r²SCAN gives intermetallic Sc5In (Amm2) a formation energy of -0.17 eV/atom.

r²SCAN+rVV10 predicts that the actinium neptunium sulfide Ac5Np2S12 (C2/m) has a formation energy of -2.21 eV/atom.

r²SCAN predicts that the strontium manganese plutonium oxide SrMnPuO6 (P-31c) has a formation energy of -2.62 eV/atom.

r²SCAN+rVV10 predicts that La3SbS2 (Immm) has a formation energy of -2.09 eV/atom.

r²SCAN+rVV10 predicts that Li3CmTe3 (R-3) has a formation energy of -1.30 eV/atom.

r²SCAN predicts that intermetallic EuNiAl9 (P63/mmc) has a formation energy of -0.29 eV/atom.

r²SCAN gives intermetallic ScPd6Sn2 (C2/m) a formation energy of -0.65 eV/atom.

r²SCAN gives the hafnium vanadium germanide HfV6Ge6 (P6/mmm) a formation energy of -0.46 eV/atom.

r²SCAN+rVV10 gives C7H11NO5 (P-1) a formation energy of -0.54 eV/atom.

r²SCAN+rVV10 predicts that the sodium thallium tungsten sulfide NaTlWS4 (P21/m) has a formation energy of -0.77 eV/atom.

r²SCAN+rVV10 predicts that TaMoSe2S2 (P-6m2) has a formation energy of -0.98 eV/atom.

r²SCAN+rVV10 predicts that the sodium cerium bromide Na2CeBr6 (P-31c) has a formation energy of -1.77 eV/atom.

r²SCAN+rVV10 gives ordered Cs0.5Rb0.5NH2 (Pm) a formation energy of -0.43 eV/atom.

r²SCAN predicts that the sodium scandium neptunium oxide NaScNp2O8 (Cmmm) has a formation energy of -3.07 eV/atom.

r²SCAN predicts that the tantalum iron boride Ta2Fe21B6 (Fm-3m) has a formation energy of -0.17 eV/atom.

r²SCAN+U gives Sr18Co12O35 (P1) a formation energy of -2.28 eV/atom.